Simulation summary

Within CCSD(T)//ωB97X-D3(BJ), the gas-phase dissociation NbFCl3 → NbFCl2 + Cl (remark: not checked against measurements) is found to have a D_0 of 4.02 eV.
cleavage of the AlH–SiH$_3$O bond in gas-phase AlH(OSiH$_3$) was studied in r²SCAN-D4//ωB97X-D3(BJ) (remark: not checked against measurements), where its D_0 equals 4.45 eV.
Within r²SCAN-D4//ωB97X-D3(BJ), the vapor-phase elimination of atomic I from POI$_2$ to give POI (remark: not checked against measurements) is found to have a D_0 of 0.90 eV.
the gas-phase dissociation HfF4(SMe2) → HfF3(SMe2) + F was studied in ωB97M-V//ωB97X-D3(BJ) (remark: not checked against measurements), where its D_0 equals 7.04 eV.
Within PBE0-D3(BJ)//ωB97X-D3(BJ), the vapor-phase elimination of atomic Br from SbHBr$_2$ to give SbHBr (remark: not checked against measurements) is found to have a D_0 of 2.75 eV.
the vapor-phase elimination of atomic H from GeH$_2$Br$_2$ to give GeHBr$_2$ was studied in ωB97M-V//ωB97X-D3(BJ) (remark: not checked against measurements), where its D_0 equals 3.30 eV.
the gas-phase dissociation AlCl(NMe2)2 → Al(NMe2)2 + Cl was studied in r²SCAN-D4//ωB97X-D3(BJ) (remark: not checked against measurements), where its D_0 equals 5.13 eV.
the gas-phase dissociation ZnEt(OSiMe3) → ZnEt + OSiMe3 was studied in PBE0-D3(BJ)//ωB97X-D3(BJ) (remark: not checked against measurements), where its D_0 equals 4.35 eV.
the gas-phase dissociation Ta(NEt)F3 → Ta(NEt)F2 + F was studied in B2GP-PLYP-D3(BJ)//ωB97X-D3(BJ) (remark: not checked against measurements), where its D_0 equals 6.50 eV.
Within r²SCAN-D4//ωB97X-D3(BJ), the vapor-phase elimination of atomic Br from AsH$_2$Br to give AsH$_2$ (remark: not checked against measurements) is found to have a D_0 of 2.62 eV.
the gas-phase dissociation InMe(NHMe) → In(NHMe) + CH3 was studied in PBE0-D3(BJ)//ωB97X-D3(BJ) (remark: not checked against measurements), where its D_0 equals 0.84 eV.
the vapor-phase elimination of atomic Cl from WH$_2$Cl to give WH$_2$ was studied in r²SCAN-D4//ωB97X-D3(BJ) (remark: not checked against measurements), where its D_0 equals 4.51 eV.
Within ωB97M-V//ωB97X-D3(BJ), the gas-phase dissociation TiCl2(NMe2) → TiCl(NMe2) + Cl (remark: not checked against measurements) is found to have a D_0 of 4.87 eV.
Within B2GP-PLYP-D3(BJ)//ωB97X-D3(BJ), Zn(NCO) → Zn + NCO (gas phase) (remark: not checked against measurements) is found to have a D_0 of 2.07 eV.
Within r²SCAN-D4//ωB97X-D3(BJ), the gas-phase dissociation MoCp2Br2 → MoCp2Br + Br (remark: not checked against measurements) is found to have a D_0 of 2.43 eV.
Within CCSD(T)//ωB97X-D3(BJ), the gas-phase dissociation AlH2(NEt2) → AlH(NEt2) + H (remark: not checked against measurements) is found to have a D_0 of 3.66 eV.